Simulation summary

(1 0 1) tetragonal CoNiSi4 surface (space group P4/mmm), film 12.3 angstroms in thickness
functional: revPBE
work function: 4.8 eV

(1 0 0) orthorhombic MgPb surface (space group Pmma), film 13.3 angstroms in thickness
functional: r2SCAN+rVV10
work function: 3.8 eV

ZrTi4N5 (space group Immm), (001) surface, 22.7 Å film
functional: PBEsol
work function: 3.0 eV

(0001) trigonal Fe2Ni surface (space group P-3m1), film 9.7 angstroms in thickness
functional: PBEsol
work function: 4.1 eV

LiAl3, (100) film, about 10 Å thick, with Pb for the outermost Al
functional: LDA
work function: 3.9 eV

(1 0 0) monoclinic HfTi2 surface (space group C2/m), film 7.3 angstroms in thickness
functional: PBEsol
work function: 4.6 eV

(0 1 0) orthorhombic NbWMo2 surface (space group Cmm2), film 9.1 angstroms in thickness
functional: WC
work function: 4.3 eV

C54 TiSi2 (space group Fddd), (001) surface, 8.5 Å film
functional: PBE
work function: 3.8 eV
expt.: TiSi2 (Fddd): work function 3.95 eV

(1 1 0) monoclinic AlBAs2 surface (space group C2/m), film 10.5 angstroms in thickness
functional: PBE
work function: 4.7 eV

hexagonal NbSSe (space group P6_3mc), two-dimensional (2D) nanosheet, number of layers: 1
functional: PBE
remark: doubtful
work function: 5.8 eV

1T-VS2 (space group P-3m1), sheet, 1 layer
functional: r2SCAN+D3(BJ)
work function: 5.6 eV

Al, (0001) film, about 12 Å thick, with Cu for the outermost Al
functional: PBE
work function: 4.6 eV

PdCd3, (111) film, about 7 Å thick, with Ag for the outermost Cd
functional: WC
work function: 4.7 eV

(1 0 0) rutile VO2 surface (space group P4_2/mnm), film 6.8 angstroms in thickness
functional: PBE
work function: 5.6 eV
expt.: VO2 (P21/c): work function 4.81 eV

L10 FePt (space group P4/mmm), (110) surface, 9.5 Å film
functional: PBE
work function: 4.9 eV

zinc-blende FeN (space group F-43m), (110) surface, 22.1 Å film
functional: r2SCAN
remark: doubtful
work function: 4.9 eV